reactant adduct in the vapor-phase protolysis step TiCl₄ + N₂H₄ → Ti(NH₂NH)Cl₃ + HCl, multiplicity = 1 by PBE0-D3(BJ)//ωB97X-D3(BJ) (remark: not checked against measurements) => enthalpy relative to the separated reactants at 298 K -74.3 kJ/mol
product complex of the gas-phase abstraction Co(tmeda)Cl2 + SiH3 → Co(tmeda)Cl + SiH3Cl, triplet; tmeda: tetramethylethylenediamine by r2SCAN-D4//ωB97X-D3(BJ) (remark: not checked against measurements; spin-contaminated) => enthalpy relative to the separated reactants at 298 K -140.3 kJ/mol
reactant complex of the gas-phase protolysis Cu(Me-amd) + HI → CuI + HMe-amd, singlet; HMe-amd: N,N'-dimethylacetamidine, Me-amd: N,N'-dimethylacetamidinate by PW6B95-D3(BJ)//ωB97X-D3(BJ) (remark: not checked against measurements) => enthalpy relative to the separated reactants at 298 K -94.0 kJ/mol
association complex formed by TaF₅ and SiH₂I₂ in the gas phase before they exchange ligands to yield TaF₄I and SiH₂FI, multiplicity = 1 by ωB97M-V//ωB97X-D3(BJ) (remark: not checked against measurements) => enthalpy relative to the separated reactants at 298 K -29.4 kJ/mol